Calculated properties

Calculations on C28H28P6 (P-1) with r2SCAN+rVV10 yield a conduction-band effective mass of 2.10 m₀. Calculations on anticotunnite Na2S with DFT-r2SCAN yield a conduction-band effective mass of 0.29 m₀. With r2SCAN+rVV10, we obtain for InTiPSe5 (C2/m) a conduction-band effective mass of 1.40 m₀. With r2SCAN+U, we obtain for NiSc2TiO6 (R3) a conduction-band effective mass of 6.20 m₀. Calculations on Na4TmSc3Se8 (R-3m) with DFT-r2SCAN yield a conduction-band effective mass of 0.82 m₀. With DFT-r2SCAN, we obtain for Li2MgRuO4 (P2/m) a conduction-band effective mass of 3.60 m₀. With r2SCAN+rVV10, we obtain for ScHBrCl (P6_3mc) a conduction-band effective mass of 2.20 m₀. Calculations on Pb3As2Te6 (R-3m) with r2SCAN+rVV10 yield a conduction-band effective mass of 0.42 m₀. With r2SCAN+rVV10, we obtain for K3YNp2Te6 (C2/m) a conduction-band effective mass of 0.57 m₀. Calculations on C9H5N3S (P-1) with r2SCAN+rVV10 yield a conduction-band effective mass of 4.60 m₀. With DFT-r2SCAN, we obtain for CsHgF4 (C2/c) a conduction-band effective mass of 6.10 m₀. With DFT-r2SCAN, we obtain for Rb2KTlF4 (P2/m) a conduction-band effective mass of 0.70 m₀. With DFT-r2SCAN, we obtain for 24R-SiC (R3m) a conduction-band effective mass of 0.49 m₀. Measurements on SiC (phase not stated) find an electron mass of 0.6 m_e (mean value). Calculations on ZnInON (Pmc2_1) with DFT-r2SCAN yield a conduction-band effective mass of 0.07 m₀. Calculations on BaZnO2 (Pnma) with DFT-r2SCAN yield a conduction-band effective mass of 0.45 m₀. With DFT-r2SCAN, we obtain for Cr3Al (Fm-3m) a conduction-band effective mass of 1.20 m₀.